When rhombohedral MnO8V3Zn2 in R-3m, #166 (-1.5% biaxial strain in the (0001) plane) is calculated with DFT (r2SCAN), the density of states within about 0.4 eV of the Fermi level is 0.408 states/eV per atom, the spin polarisation near the Fermi level is 99.30 % and the largest spin moment on one atom is 3.813 μB.
We ran PET-OMat-S (machine-learned potential) on orthorhombic BFePt2 in Pnma, #62 and found that its volume is 13 Å³ per atom.